Formula & Symmetry & System & Theory & Remark & Result \\
\hline
Fe$_2$NbTi$_3$ & P4/mmm & (110) surface plane, 4.1 Å thin film & DFT (LDA) & - & electronic DOS in a window of about ±0.2 eV centered on the Fermi energy 0.964 states/eV per atom \\
MgAg3 & - & (0001) film, about 7 Å thick, with Cu for the outermost Ag & hybrid DFT (HSE06) & - & electron work function 3.88 eV \\
P$_3$S$_4$Y$_8$ & C2/m & neutral V$_{\mathrm{P}}$ (site 2 of 2), 30-site supercell, all Δμ = 0 relative to the elemental phases & vdW-DF3-opt1 & doubtful: it includes the strain energy of another functional's geometry & defect formation enthalpy ΔH$_f$ 3.87 eV \\
Cl$_2$I$_2$MgRb$_2$ & I4/mmm & - & HISS+SOC & - & calculated energy band gap 4.81 eV \\
AgGa$_2$Pd$_8$ & C2/m & - & DFT (PBEsol) & - & volume 14.6 Å3/atom \\
C$_2$FeSc$_2$ & C2/m & - & DFT (r2SCAN) & - & magnetic moment 0.32 μ_B/atom \\
Br$_2$Cl$_4$Rb$_2$Zr & C2/m & (010) surface plane, 3.6 Å thin film & HSEsol & - & CBM depth below vacuum 3.05 eV \\
S$_2$Sm & P2$_1$/c & - & hybrid DFT (HSE06) & - & magnetic moment 1.67 μ_B/atom \\
4Hb-S$_2$Ta & - & Te$_{\mathrm{Ta}}$ (site 1 of 2), doped with 25% tellurium & DFT (r2SCAN) & - & electronic DOS in a window of about ±0.4 eV centered on the Fermi energy 0.473 states/eV per atom \\
Bi$_7$O$_4$S$_8$Sc & I4mm & - & DFT (LDA) & doubtful: it includes the strain energy of another functional's geometry & formation energy from the elements -1.10 eV atom⁻¹ \\
LaPtPdIn & R3m & (11-20) surface, 4.6 Å film & DFT (PBEsol) & doubtful & electronic DOS in a window of about ±0.2 eV centered on the Fermi energy 0.451 states/eV per atom \\
Rh$_2$Ti$_2$Y & I4/mmm & - & DFT (r2SCAN) & - & electronic DOS in a window of about ±0.2 eV centered on the Fermi energy 0.969 states/eV per atom \\
inverse spinel CuGa$_2$O$_4$ & Imma & Si$_{\mathrm{Ga}}$ (4-fold site), substitution level 1/8 & LDA+U & - & total magnetization of the cell 3.041 μB; largest atomic spin magnetic moment 0.640 μB \\
PtSSe & P$\bar{3}$m1 & two-dimensional crystal, 4-layer-thick film & rVV10 & - & cleavage energy E$_{cl}$ 0.49 J/m^2 \\
In$_2$Rh & Fm$\bar{3}$m & (111) surface plane, 10.9 Å thin film & LDA+SOC & - & electronic DOS in a window of about ±0.2 eV centered on the Fermi energy 0.565 states/eV per atom \\
IrNi5 & Amm2 & - & PET-OMat-S (machine-learned potential) & - & bulk modulus 215 GPa \\
Ni$_4$Si$_2$Zr$_3$ & P$\bar{6}$2m & (10$\bar{1}$0) surface plane, 16.3 Å thin film & DFT (PBEsol) & - & electron work function 3.85 eV \\
Mn$_4$NbTi$_3$ & Pmmm & substitutional vanadium on the Ti site (14-fold site), substitution level 1/12 & r²SCAN+SOC & - & electronic DOS in a window of about ±0.4 eV centered on the Fermi energy 0.962 states/eV per atom \\
Ga$_5$IrZr$_3$ & P$\bar{6}$2m & (10$\bar{1}$0) surface plane, 23.0 Å thin film & DFT (PBEsol) & - & E$_{surf}$ 1.65 J/m^2 \\
Au$_6$CoGa$_6$Ni$_2$ & R3 & - & hybrid DFT (HSE06) & doubtful: it includes the strain energy of another functional's geometry & formation energy from the elements -0.08 eV atom⁻¹ \\
FeTa2O6 & C2/m & (010) surface, 5.6 Å film & DFT (r2SCAN) & - & average nearest-neighbour interatomic distance 1.883 Å; film thickness (nucleus to nucleus) 4.503 Å; minimum nearest-neighbour distance 1.768 Å \\
AgIn2AsSe2 & I-4m2 & (100) surface, 4.3 Å film & HISS+SOC & - & ionization potential 5.38 eV \\
CSn & R$\bar{3}$m & - & DFT (PBEsol) & - & electronic DOS in a window of about ±0.4 eV centered on the Fermi energy 0.143 states/eV per atom \\
Ti5GeSb2 & I4/mcm & - & hybrid DFT (HSE06) & doubtful: it includes the strain energy of another functional's geometry & formation energy from the elements -0.68 eV atom⁻¹ \\
STe$_2$Zn$_3$ & P6$_3$mc & neutral V$_{\mathrm{S}}$, supercell size: 36 atoms & hybrid DFT (HSE06) & - & average nearest-neighbor outward relaxation at the defect site 0.103 Å; greatest distance moved by any host atom 0.769 Å \\
ClINbSe$_8$Ta & P1 & - & DFT (LDA) & doubtful: it includes the strain energy of another functional's geometry & formation energy from the elements -0.58 eV atom⁻¹ \\
AlSiY & I4$_1$md & (110) surface plane, 5.7 Å thin film & hybrid DFT (HSE06) & - & electron work function 3.83 eV \\
Mg$_2$SSe$_4$Zn$_3$ & R3m & Ag$_{\mathrm{Mg}}$ (site 2 of 2), substitution level 1/8 & r²SCAN+rVV10 & doubtful: the moment doesn't fit the electron count, so bands are partly filled on this k-mesh & total magnetization of the cell 0.771 μB; largest atomic spin magnetic moment 0.145 μB \\
NbReS$_4$ & P$\bar{1}$ & substitutional vanadium on the Nb site, substitution level 1/6 & HSE06+D3(BJ) & doubtful: the cells may differ in a second way, such as a distortion that only some of them made, so their differences needn't come from the stated change & ΔE$_{sub}$ 0.42 eV \\
N$_4$Sc$_3$Ti & Cmmm & H$_{\mathrm{N}}$ (next to 5 Sc and 1 Ti), substitution level 1/16 & r²SCAN+D3(BJ) & - & electronic DOS in a window of about ±0.4 eV centered on the Fermi energy 0.234 states/eV per atom \\
LaCrAs2 & R-3m & (11-20) surface, 6.0 Å film & r²SCAN+rVV10 & - & calculated energy band gap 0.00 eV \\
Ca$_2$In$_3$Rh & P6$_3$/mmc & neutral In$_{\mathrm{i}}$, 36-site supercell, all Δμ = 0 relative to the elemental phases & DFT (LDA) & doubtful: it includes the strain energy of another functional's geometry & defect formation enthalpy ΔH$_f$ 0.84 eV \\